When Cl4 Ga7 Hf8 N8 S2 in P-3 (wavelength: 633, thickness: 10) is calculated with r²SCAN+rVV10, the red–green coordinate a* is -4, the b* is 12, the CIE 1976 a,b chroma is 12, the flat-surface solar absorptance is 35 %, the T_vis (daylight, 10 nm thick film) is 77 % and the energy width of the hyperbolic regime is 2.67 eV.